formula	space group	case	theory	result
ZnGaAsO	Pca21	-	SevenNet-l3i5 (machine-learned potential)	mean atomic volume 17.3 Å^3/atom
Ag2In2TeS3	C2	on the lattice of Ag2Ga2TeS3	r2SCAN	average distance from each atom to its closest neighbor 2.460 angstrom; ⟨d_NN⟩ (In site, 4-fold coordination) 2.493 angstrom